Within r2SCAN meta-GGA, monoclinic (P21/c) HfO2 with Ce on 12.5% of the cation sites (clamped to the polar phase's (001) plane at 0% biaxial strain, in its own lowest orientation, one quasi-random Hf28Ce4O64 cell) (remark: not checked against measurements) is found to have a one third of the trace of the static dielectric tensor at fixed strain of 19.6, an out-of-plane static permittivity at fixed strain, long axis along the film normal and twofold axis in plane of 16.9, an orientationally averaged ε_∞ of 4.83, a smallest principal value of ε_r^S (static) of 16.6, an intermediate principal clamped static permittivity ε^S of 20.8 and a highest principal static k value at fixed strain of 21.4.
Si substituting for Mo at the tetragonal MoSi2(110)/Ta-terminated WC-type TaN(0001) coincidence interface (single antisite per 0.71 nm², domain-matched 4:9 in surface cells, rotated 0.1°, residual strain of 2.8% and 2.5% in the TaN) was studied in r2SCAN meta-GGA (remark: not checked against measurements; an idealized interface, with no sites tried inside the TaN), where its E_seg at the most stable segregation site, relative to a substitutional site in bulk MoSi2 (negative if bound) equals -4.16 eV.
Within r2SCAN+rVV10, the reaction Hf-O-H* + ZrCl4 → Hf-O-ZrCl3* + HCl (next cycle's ligand exchange; following O-H* + HfCl4 → O-HfCl3* + HCl and then O-HfCl3* + H2O → O-HfCl2(OH)* + HCl and then O-HfCl2(OH)* + H2O → O-HfCl(OH)2* + HCl and then O-HfCl(OH)2* + H2O → O-Hf(OH)3* + HCl; the grafted Hf is bonded to one O and one OH of the surface) on α-cristobalite SiO2(101) with 4.9 single Si-OH groups per nm² (surface cell area 1.63 nm²) (remark: not checked against measurements) is found to have a ΔE_rxn from the separated reactants to the separated products of -0.51 eV, an energy change from the separated reactants to the separated products, at the energetically preferred site found of -0.68 eV, a product-complex energy relative to the separated reactants (products adsorbed, not yet desorbed) of -0.78 eV and a desorption energy E_des (gaseous product) of 0.27 eV.
anatase TiO2 with 3 Ti replaced by Ge in a supercell of 8 formula units (one SQS supercell relaxed to zero stress, P2 symmetry, parent anatase axes, a ≤ b, clamped single-domain response at 0 K) was studied in DFT-LDA (remark: the same calculation in r2SCAN+rVV10 missed its lab check), where its static relative permittivity ε_r (lowest principal value) equals 18.4, its middle eigenvalue of the static dielectric tensor equals 23.8 and its largest eigenvalue of the static dielectric tensor equals 28.3.
Within r2SCAN+rVV10//rev-vdW-DF2, CCCCC dissociation into CCC and C2 on the Ni-terminated (100) surface of δ-Ni2Si (lattice axes b < a < c) (remark: not checked against measurements) is found to have a ΔE_rxn (species adsorbed separately) of 0.27 eV.
Within dielectric-dependent range-separated hybrid r2SCAN, V replacing W in isolated single-layer 2H-WSe2 is found to have a stable charge state at midgap Fermi level of -1 e, a highest stable charge state of 1 e and a most negative stable charge state of -1 e.
Ru on the In site (RuIn) in bixbyite In2O3 (Ia-3) (charge +2, spin 3/2, on the In site with 6 O at a mean 2.18 Å, about S6 symmetry, nucleus: O with 4 In at 2.11 to 2.25 Å, 4.01 Å from the atom with the most spin, mean of 6 alike) was studied in PBEsol on HSE06 geometries, where its a_iso(¹⁷O) equals -0.78 MHz, its oxygen-17 anisotropic hyperfine constant b, defined by A∥ = a + 2b equals -0.44 MHz, its C_Q(¹⁷O) equals 1.63 MHz and its atomic spin population (Voronoi partitioning) equals 0.008 electrons.
TiO2:Hf (rutile, 6 Hf_Ti in 8 f.u.) (single quasi-random configuration, monoclinic Cm, ideal rutile axes a ≤ b, monodomain at 0 K, cell clamped at its zero-stress dimensions) was studied in DFT-LDA (remark: the same calculation in r2SCAN+rVV10 missed its lab check; the cell is polar, so this may be a frozen ferroelectric's response; undoped rutile TiO2 comes out much too soft), where its large-signal permittivity along c over ±1 MV/cm equals 37.5, its dielectric polarization induced by a c-axis bias of 1 MV/cm of the stiffer polarity equals 3.23 μC cm⁻², its energy-storage density W at E = 1 MV/cm (E ∥ c, stiffer polarity) equals 1.61 J/cm³, its field-induced polarization at 1 MV/cm along c (softer field polarity) equals 3.24 μC cm⁻² and its volumetric energy density stored on charging to 1 MV/cm along c with the softer bias polarity equals 1.62 J/cm³.
a free-standing slab model of the anatase (I41/amd) TiO2 (101) surface containing 4 cation layers (under +2% biaxial strain, clean surfaces) was studied in one-shot HSE06 on r2SCAN+rVV10 orbitals and geometries (remark: not checked against measurements; one-shot gaps come out too wide in this compound; the k-mesh can miss a band edge), where its electron affinity from the bulk CBM, averaged over both surfaces equals 4.42 eV.
Within r2SCAN meta-GGA, an excess Al atom in non-crystalline Al2O3 (charge state q = +3, lowest-energy site per supercell, averaged over supercells) (remark: this method missed its lab check; a learned potential made the glass) is found to have a d_NN of Al of 1.76 Å.
Within RPBE, NiAl(110) / cubic 3C-SiC(111) (Si-terminated) coincidence interface containing interstitial O (solute coverage 1 atom per 1.16 nm², 10:14 coincidence cell, 10.9° rotation, SiC strained 1.4% and -0.6%) (remark: not checked against measurements; an idealized interface, with no sites tried inside the SiC) is found to have a ΔE_seg for the preferred segregation site, vs an interstitial site in bulk NiAl (<0 = bound) of -2.97 eV.
adsorbed CH3CCH on Si-terminated C54-TiSi2(111) was studied in RPBE//rev-vdW-DF2 (remark: the same calculation in rev-vdW-DF2 missed its lab check), where its surface binding energy of the adsorbate, E_b (negative if bound) equals -1.55 eV and its formation energy with CH4(g) and H2(g) as reference states equals 3.42 eV.
As(OEt)3 adsorbed on bare Cu(111) (adsorbed as the whole molecule, 0.67 per square nanometre) was studied in rev-vdW-DF2 (remark: the same calculation in r2SCAN+rVV10 missed its lab check; at best metastable, as a reacted form is lower in r2SCAN+rVV10), where its adsorption energy, negative when adsorption is favourable equals -1.25 eV.
The S–vacancy pair (VSi–SSi) in Si (total magnetic moment 1 μB for q = +1 and 0 μB for q = 0) was studied in DD-r2SCAN (remark: the spin is unsure; a lower electronic state was found; such values missed their lab check), where its reorganisation energy λ for q = +1, starting at the q = 0 equilibrium geometry equals 0.29 eV, its Huang–Rhys factor in charge state +1, starting from the geometry of charge state 0 equals 18, its effective vibrational quantum ħΩ at charge +1 along the generalized coordinate Q between charge states +1 and 0 equals 16 meV, its reorganisation energy λ for q = 0, starting at the q = +1 equilibrium geometry equals 0.27 eV, its Huang–Rhys factor in charge state 0, starting from the geometry of charge state +1 equals 18 and its effective vibrational quantum ħΩ at charge 0 along the generalized coordinate Q between charge states +1 and 0 equals 15 meV.
S on the Mo site (SMo) in C11b MoSi2 was studied in DFT (PBEsol) (remark: not checked against measurements), where its P_min, lowest principal value of the elastic dipole tensor P_ij (P > 0 for expansion) equals 7.6 eV, its intermediate eigenvalue of the elastic dipole tensor (positive for lattice expansion) equals 7.6 eV and its largest eigenvalue of the defect force-dipole tensor (positive when the defect expands the lattice) equals 11.8 eV.
Within PBE0-D3(BJ), the gas-phase reaction WF5Cl → WF5 + Cl is found to have a bond dissociation enthalpy, ΔH_298 of 322.5 kJ/mol and a ΔS(298 K, 1 bar) for the reaction of 160 J/(mol K).
Within transition-state theory on r2SCAN+rVV10, the reaction [C2H3O]* + Ru(EtCp)2 → EtCp* + [C2H3O]Ru(EtCp)* (Ru(EtCp)2 = bis(ethylcyclopentadienyl)ruthenium) at a full inhibitor layer of acetic acid (bound by AcOH → C2H3O* + O* + ½ H2; 3.9 per nm²) on bare Mo(110) surface (supercell area 1.54 nm², p_gas = 10 Pa) (remark: not checked against measurements; an unconfirmed saddle; its electronic state is in doubt; with estimated vibrations) is found to have a log10 of the pre-exponential factor for the reaction from the adsorbed state in s⁻¹ at 250 °C of 12.9 and a log10 of the rate constant from the adsorbed state in s⁻¹ at 250 °C of -15.9.
wurtzite-structure AlN with 16.7% of its cation sites occupied by Fe (stress-free, Al40Fe8N48 SQS supercell, one configuration) was studied in r2SCAN+rVV10 (remark: an electronic state is unsure), where its mean in-plane Born effective charge of Al (plane normal to c) equals 2.62 e, its mean Z*_33 of Al (3 ∥ c) equals 2.76 e, its mean in-plane Born effective charge of Fe (plane normal to c) equals 2.23 e, its mean Z*_33 of Fe (3 ∥ c) equals 2.52 e, its mean in-plane Born effective charge of N (plane normal to c) equals -2.55 e and its mean Z*_33 of N (3 ∥ c) equals -2.72 e.
Within transition-state theory on ωB97M-V//r2SCAN+rVV10, tetrakis(tert-butoxo)hafnium adsorbed on a full inhibitor layer of trimethoxy(propyl)silane (bound by Si(nPr)(OMe)3 + H* → SiC5H13O2* + CH4O; 2.5 per nm²) on non-crystalline HfO2 with 6.7 surface OH groups per square nanometer (supercell area 1.19 nm², p_gas = 10 Pa) (remark: not checked against measurements; crowded by its periodic images; one patch of a glass that a learned potential made; with estimated vibrations) is found to have a lg θ_eq for molecular adsorption at 250 °C, with no reactions considered of -7.8.
Within transition-state theory on optB88-vdW//r2SCAN+rVV10, the reaction N-H* + Hf(OtBu)4 → N-Hf(OtBu)3* + tBuOH (Hf(OtBu)4 = tetrakis(tert-butoxo)hafnium) at a full inhibitor layer of acetic acid (bound by AcOH + NH2* → C2H3O2* + NH3; 4.3 per nm²), less one molecule per cell, on amorphous Si3N4 with 4.3 NH2 and 4.3 NH per 100 Å² of surface (supercell area 1.16 nm², p_gas = 10 Pa) (remark: not checked against measurements; crowded by its periodic images; its edge-sharing tetrahedra may be unusually reactive; one patch of a glass that a learned potential made; the slab has a lower form; with estimated vibrations) is found to have a log10 of net reaction events per site per second at 150 °C, disregarding competing reactions of -15.7, a log10 of net reaction events per site per second at 250 °C, disregarding competing reactions of -14.2 and a log10 of net reaction events per site per second at 350 °C, disregarding competing reactions of -13.1.
Within HSE06 on r2SCAN+rVV10 geometries, Er-doped, O-deficient tetragonal ZrO2 (P42/nmc) with Er on 6.25% of cation sites and compensating vacancies on 1.56% of O sites (ε_xx = ε_yy = 0% referred to the polar phase's (001) plane, this phase's own lowest-energy orientation, one SQS realization, Zr30Er2O63) (remark: not checked against measurements; 4f levels left out) is found to have a theoretical band gap E_g (counting any defect levels) of 5.58 eV.
Gd-doped layered hexagonal AlN (33.3% of cation sites, layers held flat) (stress-free, Al32Gd16N48 SQS supercell, one configuration) was studied in DFT (PBEsol) (remark: not checked against measurements), where its unit-cell parameter a equals 3.540 Å and its cell length c equals 4.606 Å.
A Ga atom (bonded to 4 O; 3.42 Å from the defect) at an O vacancy holding one H (charge +1; as H on metal; the missing O was bonded to 2 In and 1 Ga; nearest metals Ga at 1.5 Å, In at 2.2 Å, In at 2.7 Å, Ga at 3.5 Å and Ga at 3.6 Å) in amorphous InGaZnO4 (cooled at 270 K/ps) was studied in r2SCAN meta-GGA (remark: not checked against measurements; a learned potential made the glass; without the cell's charged background, about 0.2 eV higher per unit of positive charge; with the core hole its sign may differ), where its initial-state Ga 1s core-level binding energy shift relative to the Ga average in the defect-free film equals 0.49 eV and its initial-state Ga 1s core-level binding energy shift relative to the same atom in the defect-free structure equals -0.17 eV.
Ge (Fd-3m) with As on 0.781% of the Ge sites (3.4×10²⁰ cm⁻³) (periodic array of neutral dopants, at the undoped r2SCAN lattice, no spin-orbit coupling, conduction band edge taken at L) was studied in HSE06 on r2SCAN geometries (remark: not checked against measurements), where its shift of the lowest split CBM level upon doping equals -0.281 eV, its spectral weight (split conduction band edge, lowest level) equals 12 %, its energy of the second-lowest split conduction-band-edge level in the doped crystal relative to the undoped edge equals -0.037 eV and its spectral weight of the first excited sublevel of the split conduction band minimum (CBM) equals 84 %.
A Si atom (in Cl5Si2; bonded to 3 Cl and Si) of the adsorbed product of the step O-H* + Si2Cl6 → O-Si(SiCl3)Cl2* + HCl (SiCl3 = trichlorosilyl) on hydroxylated α-Al2O3(0001) surface with 15.3 bridging OH groups per nm² (adsorbate coverage of 0.73 per nm²) was studied in HSE06 ΔSCF on r2SCAN+rVV10 geometries (remark: its lab check passed, but had no case like this; the product may have lower forms), where its Si 2p3/2 binding energy (referenced to the vacuum level of the adsorbate-free surface, calibrated to one measured line) equals 106.04 eV.
an isolated neutral Te–Lu atom pair (lowest state found, referenced to the free atoms) was studied in scalar-relativistic CCSD(T) (remark: not checked against measurements), where its potential energy of interaction with the atoms 0.6 Å apart equals 2141.1 eV, its potential energy of interaction with the atoms 0.7 Å apart equals 1223.4 eV, its potential energy of interaction with the atoms 0.8 Å apart equals 720.3 eV, its potential energy of interaction with the atoms 0.9 Å apart equals 442.6 eV, its potential energy of interaction with the atoms 1 Å apart equals 283.7 eV and its potential energy of interaction with the atoms 1.1 Å apart equals 186.2 eV.
the hydrogen-transfer step CH3CH2OH* + Me-amd* → CH3CH2O* + HMe-amd* over Ni(111) (HMe-amd: N,N'-dimethylacetamidine, Me-amd: N,N'-dimethylacetamidinate) was studied in harmonic transition-state theory on rev-vdW-DF2 (remark: this method missed its lab check on barriers), where its log₁₀(k_1/s⁻¹), forward step, per site with θ = 1 for each adsorbed reactant, T = 200 °C equals 10.4, its log₁₀(k_1/s⁻¹), forward step, per site with θ = 1 for each adsorbed reactant, T = 300 °C equals 10.5, its log₁₀(k_1/s⁻¹), forward step, per site with θ = 1 for each adsorbed reactant, T = 400 °C equals 10.5 and its log₁₀(k_−1/s⁻¹), reverse step, per site with θ = 1 for each reacting adsorbate, T = 300 °C equals 9.8.
the exchange reaction Al(CH3)2Cl(g) + SiH2Cl2(g) → AlH(CH3)Cl(g) + SiHCl2CH3(g) was studied in ωB97M-V//ωB97X-D3(BJ) (remark: not checked against measurements), where its Δ_rH(298 K) equals -11.4 kJ/mol, its Δ_rG(100 °C, 1 bar) equals -11.9 kJ/mol, its Δ_rG(200 °C, 1 bar) equals -12.5 kJ/mol, its Δ_rG(300 °C, 1 bar) equals -13.2 kJ/mol and its Δ_rG(400 °C, 1 bar) equals -14.0 kJ/mol.
Within rev-vdW-DF2, the decomposition of surface-bound C2H5 to surface-bound CH3CH and hydrogen adatom on Co(0001) (remark: not checked against measurements) is found to have a ΔE_rxn (species adsorbed separately) of -0.19 eV.
Si on the Ga site (SiGa) in GaSb (+1 charge state, 1 × 10²⁰ defects per cm³, at 300 K within the relaxation time approximation, excluding scattering by free carriers) was studied in PBEsol (partly with r2SCAN force constants) + T-matrix and Boltzmann transport (remark: the same calculation in r2SCAN missed its lab check on dopants that give free carriers; the defect's scattering is probably a little low; the host's gap nearly or wholly closes in this functional), where its phonon frequency at 50% cumulative lattice thermal conductivity equals 1.1 THz and its Λ_ph at 50% cumulative κ_ph equals 480 nm.
Within scalar-relativistic ωB97M-V, an isolated neutral Br–Ag atom pair (collision: head-on, energy: CM frame, electronic state: lowest found) (remark: not checked against measurements) is found to have a classical turning point at 1 eV of 1.843 Å, a classical turning point at 3 eV of 1.764 Å, a classical turning point at 10 eV of 1.600 Å, a classical turning point at 30 eV of 1.387 Å, a classical turning point at 100 eV of 1.128 Å and a classical turning point at 300 eV of 0.901 Å.
OH/Ir(111) with 1.9 EtCp nm⁻² preadsorbed (1.61 nm² surface supercell) was studied in RPBE//rev-vdW-DF2 (remark: the same calculation in rev-vdW-DF2 missed its lab check on clean surfaces), where its formation energy with H2O(g) and H2(g) as reference states equals 0.77 eV.